Computed values

compound  system  functional  remark  result
amorphous InGaZnO$_{4}$  O atom (bonded to 2 In and 2 Zn; 2.55 Å from the defect) at an O vacancy (charge +2; the missing O was bonded to 3 In and 1 Zn; nearest metals In at 2.2 Å, Zn at 2.3 Å, In at 2.4 Å, In at 2.6 Å and Ga at 3.1 Å)  DFT (r2SCAN)  not checked against measurements; a learned potential made the glass; without the cell's charged background, about 0.2 eV higher per unit of positive charge; with the core hole its sign may differ  initial-state O 1s binding-energy shift (relative to its element's mean in the defect-free film) -0.01 eV; initial-state O 1s binding-energy shift (relative to the same atom without the defect) 0.55 eV
a-SiO$_{2}$ (4.1 OH/nm²)  etch step (*O)Si(OH)3 + H2O(g) → *OH + Si(OH)4(g) (H2O breaking the last Si-O back bond; once the site has reacted with 2 H2O), reacting Si initially has O nearest neighbors at 1.61, 1.61, 1.63 and 1.65 Å and loses its bond to the one at 1.63 Å, 1.45 nm² cell  HSE06-D3(BJ)//r2SCAN+rVV10  r2SCAN+rVV10 missed its lab check on barriers; one patch of a glass that a learned potential made; one site of one small amorphous model; the surface is metastable, as it has a lower form  activation barrier (from the adsorbed state) 1.65 eV; transition-state energy (relative to the separated reactants) 0.98 eV; reverse barrier (from the adsorbed products) 1.42 eV
RuH(PF$_{3}$)(ads) → RuH(ads) + PF$_{3}$(ads) on Ru(0001)  -  optB88-vdW//rev-vdW-DF2  the same calculation in rev-vdW-DF2 missed its lab check; a bond is so stretched that an adsorbate may be little more than its pieces; a ligand is bound by another atom than usual; the barrier may be far too high, as the path may not begin at the reactant's lowest pose; the path may not begin at the reactant's pose; the saddle is mainly another motion than the bond's breaking  activation barrier from the adsorbed reactant 0.49 eV
initially clean asymmetric-dimer Si(100)-p(2×2) with HBr added to a coverage of 3.4 × 10¹⁴ cm⁻²  recoil ejection of Br from the surface, 5.01 eV Br recoil perpendicular to and away from the surface, outermost site, 1 Br–Si surface bond, cell area 1.18 nm², 0 K, one run  r2SCAN molecular dynamics  -  gain in potential energy (at 16.19 fs) 0.78 eV; gain in potential energy (at 33.79 fs) 1.74 eV; gain in potential energy (at 53.59 fs) 2.69 eV; gain in potential energy (at 77.79 fs) 3.49 eV; gain in potential energy (at 110.79 fs) 3.88 eV
hydroxylated monoclinic HfO2(-111), with 2.3 terminal OH and 2.3 bridging OH per nm²  surface O atom (bonded to 2 H and Hf; donating an H bond to O; 0.4 Å above the adsorbate-free surface's top heavy atom) beside intact adsorbed hexafluoroacetylacetone (enol), coverage 0.76 per nm²  PBEsol ΔSCF on r2SCAN+rVV10 geometries  its lab check passed, but had no case like this; at best metastable, as a reacted form is lower; a bond of the surface opens  core-level O 1s binding energy (from the vacuum level of the adsorbate-free surface, calibrated to one measured line) 538.43 eV; core-level O 1s binding-energy shift (relative to the substrate's own line) 3.08 eV